Within PBEsol+DMFT, a platinum atom occupying a germanium lattice site in full-Heusler Co₂FeGe (x_Pt = 25%) is found to have a largest lasting moment of a d shell in the paramagnet of 2.625 μB and a largest instantaneous moment of a d shell of 2.813 μB.
Within HSE12, CrW(110) surface [Pm3̄m, no. 221] (film 8.5 angstroms in thickness) (remark: doubtful: it includes the strain energy of another functional's geometry) is found to have a surface energy of 4.09 J/m².
A neutral Te-on-Ga antisite (site 4 of 4) in Ga4TeS3 [P3m1] (32-atom cell) was studied in HSE06+D3(BJ), where its net spin moment of the cell equals 1 μB and its largest spin moment on one atom equals 0.251 μB.
KC [I4₁/acd, no. 142] was studied in HSE, where its calculated widest gap near the Fermi level equals 4.518 eV and its calculated gap between filled and empty levels equals 4.518 eV.
Within HSE06+D3(BJ), a 2D slab of Hf₂SiAsTe₂ [P4̄m2, no. 115] (2L) is found to have a work function of 4.48 eV.
Within CHGNet 0.3.0+D3(BJ) (machine-learned potential), a 2D slab of CdBr₂ [R3̄m, no. 166] (4L) is found to have a cleavage energy of 0.21 J/m².
Within HISS, Nb4Sn3 [I4/mmm] is found to have a calculated band gap of 0.00 eV.
A gallium atom occupying a molybdenum lattice site in A15 Mo₃Ge (on 1 of 24 sublattice sites) was studied in GAM, where its density of states within about 0.4 eV of the Fermi level equals 0.534 states/eV per atom.
PdY₂As₂(112̄0) surface [P6₃mc, no. 186] (film 6.4 angstroms in thickness) was studied in HSE, where its calculated smallest direct gap equals 0.457 eV.
A sheet of FeNiTe [P-3m1] (2 layers) was studied in r2SCAN+rVV10 (remark: doubtful: differences from other cells or methods may come from unequal k-meshes, smearings or other settings), where its largest spin moment on one atom equals 2.959 μB.
BiLa₃Se₂(101̄0) surface [P3̄m1, no. 164] (film 15.2 angstroms in thickness) was studied in rev-vdW-DF2, where its density of states within about 0.2 eV of the Fermi level equals 0.652 states/eV per atom.
Tl₂CO₃ [C2/m, no. 12] was studied in r2SCAN+rVV10, where its calculated band gap equals 3.02 eV.
A lead atom occupying a gallium lattice site (site 2 of 2) in AlGaB₂N₄ [P3m1, no. 156] (x_Pb = 25%) was studied in GGA-PBEsol (remark: doubtful), where its net spin moment of the cell equals 0.248 μB and its largest spin moment on one atom equals 0.059 μB.
A selenium atom occupying a bismuth lattice site in BiGaNi₂Hf₂ [Fdd2, no. 43] (on 1 of 4 sublattice sites) was studied in HSE, where its calculated widest gap near the Fermi level equals 0.439 eV and its calculated gap between filled and empty levels equals 0.000 eV.
LaTiSnO6 [I-4] was studied in r²SCAN (remark: doubtful: the cell and its end members may not have kept one structure), where its energy of mixing from LaTi2O6 and LaSn2O6 in the I-42m structure equals 6.890 meV/atom.
Within HSE, BeNaP [P4/nmm, no. 129] is found to have a calculated smallest direct gap of 2.278 eV.